Calculated properties

formula  symmetry  method  result
YbTi(PO4)2  C2/m  r2SCAN+U  spin polarization P at the Fermi energy -100 %
Ca5Sb3O  I4/mcm  r2SCAN+rVV10  width of the hyperbolic frequency range 0.53 eV; average interband contribution to Im(ε) in the 800–2500 nm range 1.3
triclinic Li2AgHgF8  #2  r2SCAN meta-GGA  magnetic moment 0.00 μB per atom
monoclinic C14H14N2O6Sn  #15  r2SCAN meta-GGA  r2SCAN band gap before spin-orbit correction 3.39 eV